Computed values

monoclinic zirconium oxide, Sc_Zr-F_O, net charge 0, at the O lattice position having 3 Zr atoms 2.05 to 2.16 Å away by DFT (r2SCAN) (remark: such values missed their lab check) -> initial-state O 1s binding-energy shift from the perfect crystal (mean over 2 atoms 2.2 Å from the defect's centre, the lower in value of 2 sorts there) -0.20 eV, initial-state O 1s binding-energy shift from the perfect crystal (one atom 2.2 Å from the defect's centre, the higher in value of 2 sorts there) -0.10 eV, initial-state O 1s binding-energy shift from the perfect crystal (one atom 2.6 Å from the defect's centre) -0.24 eV, initial-state O 1s binding-energy shift from the perfect crystal (one atom 2.8 Å from the defect's centre) -0.20 eV, initial-state O 1s binding-energy shift from the perfect crystal (one atom 3.2 Å from the defect's centre, the lower in value of 2 sorts there) -0.04 eV, initial-state O 1s binding-energy shift from the perfect crystal (one atom 3.2 Å from the defect's centre, the higher in value of 2 sorts there) 0.04 eV